compound & space group & case & method & remark & result \\
\hline
TiIn intermetallic & P4/mmm & using the MnIn cell parameters & TM & - & electronic DOS in a window of about ±0.2 eV centered on the Fermi energy 0.686 states/eV per atom; average Fermi velocity 4.011 10⁵ m/s \\
Ti3Zn2Al intermetallic & Cmmm & - & HSE06 & - & electronic DOS in a window of about ±0.2 eV centered on the Fermi energy 0.685 states/eV per atom \\
ZrBiSe (zirconium bismuth selenide) & Immm & - & HSE06 & - & electronic DOS in a window of about ±0.2 eV centered on the Fermi energy 0.158 states/eV per atom \\
BaCrNiAs2 (barium chromium nickel arsenide) & I-4m2 & pressure: 16 GPa & HSE06 & doubtful & electronic DOS in a window of about ±0.2 eV centered on the Fermi energy 0.162 states/eV per atom; spin polarization near the Fermi level 99.27 %; highest spin magnetic moment among all atomic sites 3.047 μB \\